First-principles data

With r²SCAN+rVV10, we obtain for monolayer ZrSe2 on Ru(10-10) (remark: the sheet didn't stay whole) an unrelaxed work of adhesion of 1.82 J m-2, an interface distance d of 1.89 Å, a work function Φ of the contact of 4.88 eV and a vacuum level change (sheet-covered minus bare surface) of 0.169 eV.
Calculations on the MgO(100)/MgSe(100) heterojunction with r²SCAN+rVV10 with HSE06 band edges yield a valence band offset (MgO relative to MgSe) of -1.57 eV and a conduction band offset (MgO relative to MgSe) of 2.58 eV.
Calculations on GeSe(001) covered by NdS(100) with r²SCAN+rVV10 (remark: this method failed a lab check: work of separation) yield a separation work of 0.711 J m-2.
Calculations on the CuGaS2(110)/CdTe(110) heterojunction with r²SCAN+rVV10 with HSE06 band edges yield a valence band offset (CuGaS2 relative to CdTe) of -0.232 eV and a conduction band offset (CuGaS2 relative to CdTe) of 0.660 eV.
Calculations on TaMoN(001) covered by Mg(10-11) with r²SCAN+rVV10 yield a separation work of 1.70 J m-2, a shortest interatomic distance across the interface of 2.15 Å and a contact potential difference Φ(Mg) − Φ(TaMoN) of 1.12 eV.
With r²SCAN+rVV10, we obtain for SrTe(100) covered by MoB2(10-11) a shortest interatomic distance across the interface of 2.57 Å and an interfacial dipole energy of 1.43 eV.
Calculations on TaTiC2 [I41/amd] with DFT (r2SCAN) yield a shear modulus G of 225 GPa and a Young's modulus of 542 GPa.
Calculations on Fm-3m SrS(100) on Fm-3m CsF(100) with r²SCAN+rVV10 yield a separation work of 0.606 J m-2, a shortest interatomic distance across the interface of 2.62 Å and an interfacial dipole energy of 2.74 eV.